Computed values

Q: What does RPBE give for Ti diffusion along the (20-21)[1-210] symmetric tilt grain boundary in hcp Ru (remark: the same calculation in r2SCAN missed its lab check)?
A: The sum of migration energy along [1-210] and any defect formation energy is 2.94 eV, the sum of migration energy along [10-1-4] and any defect formation energy is 4.22 eV, the minimum activation energy over directions, referenced to bulk diffusion is -1.79 eV and the lowest grain-boundary diffusion activation energy relative to bulk, including the segregation energy is -2.26 eV.